DFT results

At the PBE level, trigonal TiSe$_2$ (titanium diselenide) (space group P-3m1) shows a magnetization M of 0.00 μ_B/atom.
According to optB86b-vdW, KBaAs (space group P63/mmc) has a density of 4.28 g/cm³ and an energy above the lowest-energy combination of other phases of -55 meV per atom.
According to r²SCAN, hexagonal Ba$_2$PtAlSi$_2$ (space group P-6m2) has a magnetization M of 0.00 μ_B/atom.
According to vdW-DF3-opt2, triclinic Ge$_2$SbTe$_2$ (space group P1) has a magnetization M of 0.00 μ_B/atom.